Task: estimate the DFT-PBEsol result for a neutral Si vacancy (site 4 of 6) in Si2CGe (P3m1, No. 156) (36-atom simulation cell).
Answer: density of states within about 0.4 eV of the Fermi level 0.163 states/eV per atom

Q: What does DFT (r2SCAN) give for a neutral Pd vacancy in cubic Laves phase SrPd2 (Fd-3m) (24-atom cell)?
A: The density of states within about 0.4 eV of the Fermi level is 0.361 states/eV per atom.

Q: What does rVV10 give for a 2D sheet of ordered W0.25Mo0.75Se0.5Te1.5?
A: The density of states within about 0.4 eV of the Fermi level is 0.309 states/eV per atom.

Task: estimate the DFT-PBEsol result for a Cl-on-S substitution (next to 2 Hf and 1 Sn) in a sheet of HfSnS4 (x_Cl = 6.25%).
Answer: density of states within about 0.4 eV of the Fermi level 0.095 states/eV per atom

Task: estimate the DFT (r2SCAN) result for a Zr-on-Hf substitution in C11b Hf2Cu (-0.8% equibiaxial strain parallel to (001), Zr doping level 10%).
Answer: density of states within about 0.4 eV of the Fermi level 0.516 states/eV per atom

Q: What does DFT-PBEsol give for a P-on-C substitution (site 2 of 3) in WTi4C5 (R-3m, No. 166) (x_P = 6.67%)?
A: The density of states within about 0.4 eV of the Fermi level is 0.284 states/eV per atom.

Q: What does PBE+SOC give for TaWMo (I4mm, No. 107)?
A: The density of states within about 0.4 eV of the Fermi level is 0.447 states/eV per atom.

Task: estimate the RPBE result for RhIr3O8 (Cmmm, No. 65).
Answer: density of states within about 0.4 eV of the Fermi level 0.463 states/eV per atom

Q: What does DFT-PBEsol give for ReRuB4 (P-6m2, No. 187)?
A: The density of states within about 0.4 eV of the Fermi level is 0.199 states/eV per atom.

Task: estimate the DFT (r2SCAN) result for Li substituting for Ni (next to 2 Cu and 6 Sn) in Ni2AuCuSn4 (P2/m) (1 in 8).
Answer: density of states within about 0.4 eV of the Fermi level 0.389 states/eV per atom

Q: What does DFT (LDA) give for a Sb-on-Te substitution in a sheet of B2CTe (x_Sb = 25%)?
A: The density of states within about 0.4 eV of the Fermi level is 0.202 states/eV per atom.

Q: What does TPSS give for titanium monosilicide (TiSi) (Cmmm, No. 65)?
A: The density of states within about 0.4 eV of the Fermi level is 0.596 states/eV per atom.

Task: estimate the DFT-PBEsol result for a Ge-on-Sb substitution (next to 1 B and 3 Ga) in GaBSb2 (R3m, No. 160) (x_Ge = 12.5%) (remark: doubtful).
Answer: density of states within about 0.4 eV of the Fermi level 0.124 states/eV per atom

Task: estimate the DFT-PBE result for a neutral Al vacancy (next to 6 Al, 2 Ir, 2 Ni and 4 Ru) in Ru3IrNi2Al6 (P4mm, No. 99) (24-atom simulation cell).
Answer: density of states within about 0.4 eV of the Fermi level 0.519 states/eV per atom

Task: estimate the DFT (LDA) result for an In-on-Si substitution (site 2 of 2) in VSiC2 (P3m1, No. 156) (sublattice concentration 1/8) (remark: doubtful: the average over energy may be far from the value at the Fermi level itself, and can even change the other way).
Answer: density of states within about 0.4 eV of the Fermi level 0.446 states/eV per atom

Q: What does DFT (r2SCAN) give for an O-on-C substitution in HfNbCN (R3m, No. 160) (sublattice concentration 1/7)?
A: The density of states within about 0.4 eV of the Fermi level is 0.333 states/eV per atom.

Q: What does DFT-PBEsol give for a neutral Ca vacancy in Ca2SnGe2 (P4/mbm, No. 127) (30-atom simulation cell)?
A: The density of states within about 0.4 eV of the Fermi level is 0.452 states/eV per atom.

Q: What does DFT-PBEsol give for a Zr-on-Ti substitution (15-fold site) in Ti5Ge3 (P63/mcm, No. 193) (sublattice concentration 1/20)?
A: The density of states within about 0.4 eV of the Fermi level is 0.721 states/eV per atom.

Q: What does DFT (r2SCAN) give for NbW2S4Se2 (Cm, No. 8)?
A: The density of states within about 0.4 eV of the Fermi level is 0.288 states/eV per atom.

Task: estimate the DFT (r2SCAN) result for ZrTa4C5 (R-3m).
Answer: density of states within about 0.4 eV of the Fermi level 0.257 states/eV per atom

Task: estimate the DFT-PBE result for a Ga-on-Al substitution in Ti2AlC MAX phase (sublattice concentration 1/8).
Answer: density of states within about 0.4 eV of the Fermi level 0.403 states/eV per atom

Q: What does DFT-PBEsol give for ZrTaMo2Si8 (C222, No. 21)?
A: The density of states within about 0.4 eV of the Fermi level is 0.361 states/eV per atom.

Task: estimate the SCAN result for an Al-on-Si substitution (site 5 of 5) in ordered TiGe0.25Si1.75 (C2, No. 5) (x_Al = 14.3%).
Answer: density of states within about 0.4 eV of the Fermi level 0.419 states/eV per atom

Task: estimate the DFT-PBE result for an Al-on-Si substitution (site 1 of 3) in TaSi3C2Ge2 (Cm, No. 8) (sublattice concentration 1/9).
Answer: density of states within about 0.4 eV of the Fermi level 0.210 states/eV per atom